First-principles data

1. OCH3-covered SiO2(101) in the α-cristobalite phase with an areal density of 4.9 OCH3/nm², tricarbonyl(trimethylenemethane)ruthenium adsorbed, 1.63 nm² cell: HSE06-D3(BJ)//r²SCAN+rVV10 (remark: not checked against measurements) adsorption energy for molecular (undissociated) adsorption, negative if favourable -0.52 eV
2. bare Pt(111) surface, tetrakis(dimethylamido)hafnium adsorbed on a full inhibitor layer of pyridine (bound by pyridine → C5H4N* + ½ H2; 4.2 per nm²), 1.67 nm² cell: optB88-vdW//r²SCAN+rVV10 (remark: not checked against measurements) adsorption energy for molecular (undissociated) adsorption, negative if favourable -0.87 eV